Simulation summary

Formula & Symmetry & Case & Method & Real part of the refractive index at 1550 nm (provided the direct gap exceeds the photon energy) & Birefringence Δn at 1550 nm for a photon energy below the direct gap \\
\hline
Ga$_{3}$Na$_{3}$S$_{4}$ & C2/m & gap: HSE06, wavelength: 1550, thickness: 500 & r2SCAN with independent particles and HSE06's gap, at 1550 nm & 2.42 & 0.304 \\
SnK$_{2}$GeH$_{6}$ & Pm & gap: G0W0, wavelength: 1550, thickness: 500 & r2SCAN+rVV10 with independent particles and G0W0's gap, at 1550 nm & 1.94 & 0.070 \\
ScYCl$_{3}$ & C2/m & gap: own, wavelength: 1550, thickness: 500 & r2SCAN+rVV10 with independent particles and r2SCAN+rVV10's gap, at 1550 nm & 3.27 & 0.295 \\
AgBiTi2O6 & Cm & gap: HSE06, wavelength: 1550, thickness: 500 & r2SCAN with independent particles and HSE06's gap, at 1550 nm & 2.39 & 0.086 \\
Li$_{2}$GeTe$_{2}$ & Pmn2$_{1}$ & gap: HSE06, wavelength: 1550, thickness: 500 & r2SCAN+rVV10 with independent particles and HSE06's gap, at 1550 nm & 4.12 & 1.241 \\
ordered ZrSe$_{1.5}$S$_{0.5}$ & R$\bar{3}$m & gap: G0W0, wavelength: 1550, thickness: 500 & r2SCAN with independent particles and G0W0's gap, at 1550 nm & 3.15 & 0.132 \\